At the rev-vdW-DF2 level, a nanosheet of SnGeSSe (P21/m) (1 layer) shows an IP of 4.95 eV.
According to HSE, the (010) Sc2Te3 surface (C2/c) (18.3 Å film) has an IP of 5.28 eV.
At the GGA-PBEsol level, the (11-20) surface of CdZn3S2Te2 (P3m1) (10.3 Å film) shows an IP of 5.34 eV.
At the HSE03 level, the (100) surface of InGa2As2Sb (Imm2) (6.3 Å film) shows an IP of 5.04 eV.
According to GGA-PBEsol, the (010) SrTeO4 surface (P2/c) (12.1 Å film) has an IP of 5.73 eV.
At the PBEsol+D3(BJ) level, the (010) Ag2GeTe3 surface (Cmc21) (7.6 Å film) shows an IP of 5.15 eV.
According to HISS, the (110) surface of La2Pd2O5 (P42/m) (9.4 Å film) has an IP of 4.62 eV.
At the HSE level, the (10-10) Pb2CdSe3 surface (P-3m1) (14.6 Å film) shows an IP of 5.13 eV.
According to PBEsol+D3, the (11-20) ordered In0.5Al0.5Sb surface (R3m) (4.5 Å film) has an IP of 4.90 eV.
According to r²SCAN, the (010) BiAlTe3 surface (P21/m) (4.1 Å film) has an IP of 5.65 eV.
According to MVS, the (100) surface of LiSrBi (P4/nmm) (9.6 Å film) has an IP of 3.50 eV.
According to GGA-PBEsol, the (010) BaHfSe3 surface (Cmcm) (10.7 Å film) has an IP of 4.55 eV.
According to r²SCAN, the (010) surface of MgCd2SSe2 (Cmc21) (10.9 Å film) has an IP of 6.19 eV.
According to GGA-PBEsol, the (11-20) Na2CdSTe surface (P3m1) (9.1 Å film) has an IP of 4.65 eV.
At the HSE level, the (11-20) SrBeAsH surface (P3m1) (4.0 Å film) shows an IP of 4.52 eV.
According to r²SCAN, the (10-10) Ba3Se2Po surface (P-3m1) (12.3 Å film) has an IP of 3.89 eV.